First-principles data

monolayer of MoS2, then modified (S replaced by 2 O: 8.6 per nm²), recoil ejection of MoO from the surface, kick along the outward normal to the group MoO as a whole with ligands that it shared with its neighbours, which has 3 Mo-S, 3 Mo-O and 1 O-Mo bonds to the surface and whose Mo lies 3.35 Å below the highest atom, 1.40 nm² cell at 0 K
functional: r2SCAN
mean Bader charge of the Mo bonded to it (before the kick): 1.79 e
mean Bader charge of the O bonded to it (before the kick): -0.90 e
mean Bader charge of the S bonded to it (before the kick): -0.53 e

BN (F-43m), Be on B's site next to C on N's site, charge 0, atom: Be with 3 N at 1.59 Å and 1 C at 2.04 Å, part of the defect
functional: r2SCAN ΔSCF
remark: such values missed their lab check, which had only other elements; functionals differ on Be's initial-state shifts
initial-state part of the Be 1s shift (relative to Be on B's site at charge -1): 1.74 eV

orthorhombic hafnium oxide (HfO2) (Pca21, no. 29), cleavage fracture on (100) planes, polar orthorhombic structure, axes b < c < a, cut between atomic planes 0.17 Å apart, with O outermost on both sides
functional: r2SCAN
density of broken bonds: 39.4 per nm²
longitudinal elastic stiffness along the plane's normal: 411 GPa

beta-gallium oxide (C2/m, no. 12), H_i-Li_Ga complex, charge 0, at a 4-fold site of Ga, C1 symmetry, local vibrational mode: the highest of 2, mainly a stretch of O-H
functional: r2SCAN
share of the mode's kinetic energy (on the defect's H): 0.94
share of the mode's kinetic energy (on an O 0.97 Å from the defect's H): 0.06

the reaction AlCl3* → AlCl2* + Cl* on Al/Sc-terminated Al3Sc(111) precovered with 2.5 acac per nm², 2.03 nm² cell, acac: acetylacetonate
functional: r2SCAN+rVV10//rev-vdW-DF2
remark: the same calculation in rev-vdW-DF2 missed its lab check on clean surfaces' barriers; the barrier may be too high, as the path starts above the reactants' lowest state
energy of the transition state relative to the gas-phase reactant: -1.09 eV

reaction 5 Ti(N(CH3)2)4(g) + 9 SiH2I2(g) -> Ti5Si3(s) + 6 SiHI3(g) + 20 CH3NCH2(g) + 16 H2(g), per formula unit of Ti5Si3
functional: optB88-vdW//rev-vdW-DF2
remark: this method missed its lab check, putting depositions too far uphill
electronic reaction energy: 27.30 eV
reaction free energy with each gas at 1 bar (200 °C): 5.81 eV
reaction free energy with each gas at 1 bar (300 °C): 2.08 eV
reaction free energy with each gas at 1 bar (400 °C): -1.71 eV

surface reaction Ni(PF3)4_ads → Ni(PF3)3_ads + PF3_ads on Ni2Al3(10-11), Al termination
functional: optB88-vdW//rev-vdW-DF2
remark: the same calculation in rev-vdW-DF2 missed its lab check; only an estimate, as no saddle converged
activation barrier from the adsorbed reactant: 0.68 eV
energy of the transition state relative to the gas-phase reactant: 0.00 eV

molecule of O2 occupying an interstice of an amorphous InGaZnO4 network quenched at 3 kelvin per picosecond, mean over sites next to voids
functional: r2SCAN
remark: a learned potential made the glass; not checked against measurements; it may sooner change its charge at most sites; a lower hop is often missed; one hop doesn't show how mobile it is; the sites that gave a value needn't be typical
lowest single-hop barrier (charge 0, O2 moves to another place): 1.59 eV

bare Mo(110) surface, C atom (bonded to H, 2 C and Ru; one of 4 alike) of intact adsorbed tricarbonyl(1,3-cyclohexadiene)ruthenium, areal coverage of 0.89 per square nanometer
functional: r2SCAN ΔSCF on r2SCAN+rVV10 geometries
remark: not checked against measurements; a charge-transfer final state, so the main line may lie higher
core-level C 1s binding-energy shift (relative to C bonded to H, 2 C and Ru in gaseous Ru(chd)(CO)3, a mean over 4 such atoms, after adding the adsorbate-free surface's work function): -1.87 eV
final-state (screening) part of the C 1s shift (relative to C bonded to H, 2 C and Ru in gaseous Ru(chd)(CO)3, a mean over 4 such atoms, after adding the adsorbate-free surface's work function): -2.25 eV

Sr/W co-substituted Hf0.5Zr0.5O2 (monoclinic, P21/c) with cation fractions of 6.25% and 6.25%, respectively, fully relaxed Hf14Zr14Sr2W2O64 supercell, one special quasi-random structure
functional: r2SCAN+rVV10
density: 7.909 g/cm³
effective polar phonon frequency: 327 cm-1

Pt(PF3)* → Pt* + PF3* step on a PtSi(011) surface (b < a < c) terminated by Si and precovered with 10.1 Si atoms per nm², periodic surface cell of 1.58 square nanometres
functional: r2SCAN+rVV10//rev-vdW-DF2
remark: the same calculation in rev-vdW-DF2 missed its lab check on clean surfaces' barriers; the surface itself rearranges; the saddle has no imaginary mode on a rigid slab
reverse activation barrier from the separately adsorbed products: 0.85 eV

gaseous AlH2(CF3), name: dihydrido(trifluoromethyl)aluminium
functional: G0W0@ωB97X-D3(BJ)//ωB97X-D3(BJ)
binding energy of occupied level 1 (counted from the highest, with levels of like energy grouped): 11.7 eV

amorphous In-Ga-Zn oxide (In:Ga:Zn = 1:4:1), Ga atom (bonded to 4 O and 1 H; to 5 O without the defect; 1.93 Å from the defect) at an O vacancy holding one H (charge -1; as H on metal; the missing O was bonded to 1 In and 2 Ga; nearest metals Ga at 1.8 Å, Ga at 2.0 Å, In at 2.5 Å, Zn at 3.3 Å and Ga at 3.4 Å)
functional: LAK on r2SCAN geometries
remark: such values missed their lab check; a learned potential made the glass; it may ionize in a larger cell; metals trap two of the electrons, and in HSE06 such forms are almost never as stable as charge +1; the sign means little, as η is near 1
quadrupole coupling C_Q of ⁷¹Ga: -19.3 MHz

gas-phase dissociative electron attachment e⁻ + Co(CO)2(NO)(NCMe) → Co(CO)2(NCMe)⁻ + NO, NCMe: acetonitrile
functional: r2SCAN-D4//ωB97X-D3(BJ)
remark: not checked against measurements; the double hybrid and the other functionals disagree
thermochemical threshold energy at 0 K: 0.21 eV

a-InGaO (In:Ga = 1:5), O atom (bonded to 1 In and 2 Ga; 3.41 Å from the defect) at an O vacancy (charge 0; the missing O was bonded to 1 In and 2 Ga; nearest metals Ga at 1.5 Å, Ga at 1.7 Å, In at 2.2 Å, Ga at 3.5 Å and Ga at 3.6 Å)
functional: r2SCAN
remark: such values missed their lab check; a learned potential made the glass
quadrupole coupling C_Q of ¹⁷O: 4.28 MHz
field-gradient asymmetry η: 0.87

gas-phase dissociative ionization e⁻ + W(CO)5(NMe3) → W(CO)5⁺ + NMe3 + 2 e⁻
functional: B2GP-PLYP-D3(BJ)//ωB97X-D3(BJ)
remark: not checked against measurements
thermochemical threshold energy at 0 K: 10.16 eV